Calculated properties

## alpha-ZrSi in Pnma
r2SCAN results
incompressibility: 149 GPa

## AcVO3 in Pm-3m
r2SCAN results
incompressibility: 193 GPa

## Cu5O2(PO4)2 in P-1
r2SCAN+U results
incompressibility: 79 GPa

## FeMoO3 in R32
r2SCAN+U results
incompressibility: 207 GPa

## MnCrNbO6 in P42nm
r2SCAN+U results
incompressibility: 231 GPa

## TlSb2O6 in P-31m
LDA results
incompressibility: 107 GPa

## Li3Ni7TiO11 in P1
r2SCAN results
incompressibility: 170 GPa

## RbTaN2 in Fd-3m
r2SCAN results
incompressibility: 110 GPa